DFT results

At the r2SCAN with spin–orbit coupling level, Cd4BeTe5 (I-4) shows a Seebeck coefficient along a at zero doping and T = 900 K of -468 μV/K and a c-axis Seebeck coefficient α$_{c}$ (undoped, T = 900 K) of -484 μV/K. At the DFT-r2SCAN level, CuO (P4$_{2}$/mmc, tetragonal) shows an average self-force constant of Cu of 229 N/m and an average self-force constant of O of 206 N/m. At the DFT-r2SCAN level, CrAgTeO$_{6}$ (Cc, monoclinic) (remark: without LO-TO splitting) shows a highest optical phonon frequency at Γ of 690 cm-1. According to DFT-r2SCAN, YAB (YAl$_{3}$B$_{4}$O$_{12}$) (for T = 600 K) has a frequency ω at which the normalized cumulative κ$_{L}$ of 100 nm grains reaches 50% of 145 cm-1 and a frequency ω at which the normalized cumulative κ$_{L}$ of 100 nm grains reaches 90% of 392 cm-1. According to r2SCAN with spin–orbit coupling, SnCuYSe$_{2}$S (Cmcm, orthorhombic) has a σ$_{a}$/τ (undoped, 900 K) of 0.0026 ×10¹⁸ per Ω m s, an undoped electrical conductivity over relaxation time along the b axis at 900 K of 0.0022 ×10¹⁸ per Ω m s and a σ$_{c}$/τ (undoped, 900 K) of 0.00065 ×10¹⁸ per Ω m s. According to DFT-r2SCAN, Gd4Zr3O12 (P-1) (at 300 K) has a κ$_{L}$ along a in a single 100 nm grain of 2.2 W/m·K, a lattice thermal conductivity along the b axis within a single 100 nm grain of 2.1 W/m·K and a c-axis lattice thermal conductivity of a single 100 nm grain of 1.8 W/m·K. At the r2SCAN with spin–orbit coupling level, holes in MgGeAs2 (I-42d) shows a thermopower at 900 K for a doping level of 1e+18 cm⁻³ of 648 μV/K, a thermopower at 900 K for a doping level of 1e+19 cm⁻³ of 453 μV/K, a thermopower at 900 K for a doping level of 1e+20 cm⁻³ of 271 μV/K and a thermopower at 900 K for a doping level of 1e+21 cm⁻³ of 126 μV/K. According to r2SCAN+rVV10, ordered WSe$_{0.5}$S$_{1.5}$ (Pm, monoclinic) (for T = 600 K) has a median group speed of heat-carrying modes in the direction of poorest heat conduction of 1.2 km/s and a τ$_{median}$ of heat carriers along the axis of smallest κ of 58 ps.